Computed values

According to r²SCAN, Cs4CaMg3F12 [R-3m] has an elastic constant (C11) of 83.3 GPa, an elastic constant (C12) of 31.6 GPa, an elastic constant (C13) of 31.0 GPa, an elastic constant (C33) of 104 GPa, an elastic constant (C44) of 24.2 GPa and an elastic constant (C14) of -1.0 GPa. At the r²SCAN+U level, CrMnCoO4 [No. 74] shows an elastic constant (C11) of 291 GPa, an elastic constant (C12) of 119 GPa, an elastic constant (C13) of 157 GPa, an elastic constant (C22) of 288 GPa, an elastic constant (C23) of 165 GPa and an elastic constant (C33) of 254 GPa. According to r²SCAN, Ti3NiSi3 [C2/m] has an elastic constant (C11) of 268 GPa, an elastic constant (C12) of 137 GPa, an elastic constant (C13) of 112 GPa, an elastic constant (C22) of 228 GPa, an elastic constant (C23) of 115 GPa and an elastic constant (C33) of 267 GPa. According to r²SCAN, Sn6CaBa [No. 187] has an elastic constant (C11) of 51.7 GPa, an elastic constant (C12) of 29.3 GPa, an elastic constant (C13) of 22.1 GPa, an elastic constant (C33) of 66.5 GPa and an elastic constant (C44) of 10.8 GPa. At the r²SCAN level, Al4AuPtY2 [No. 38] shows an elastic constant (C11) of 160 GPa, an elastic constant (C12) of 99.3 GPa, an elastic constant (C13) of 39.6 GPa, an elastic constant (C22) of 209 GPa, an elastic constant (C23) of 69.5 GPa and an elastic constant (C33) of 185 GPa. At the r²SCAN level, Mg5LaGe2 [No. 71] shows an elastic constant (C11) of 111 GPa, an elastic constant (C12) of 20.3 GPa, an elastic constant (C13) of 32.3 GPa, an elastic constant (C22) of 98.6 GPa, an elastic constant (C23) of 30.1 GPa and an elastic constant (C33) of 113 GPa. At the r²SCAN level, BiBaIO6 [No. 149] shows an elastic constant (C11) of 142 GPa, an elastic constant (C12) of 111 GPa, an elastic constant (C13) of 42.2 GPa, an elastic constant (C33) of 68.5 GPa, an elastic constant (C44) of 26.9 GPa and an elastic constant (C15) of -5.0 GPa. At the r²SCAN level, ScTa2Ga4 [I4/mmm] shows an elastic constant (C11) of 216 GPa, an elastic constant (C12) of 117 GPa, an elastic constant (C13) of 75.5 GPa, an elastic constant (C33) of 277 GPa, an elastic constant (C44) of 70.9 GPa and an elastic constant (C66) of 135 GPa.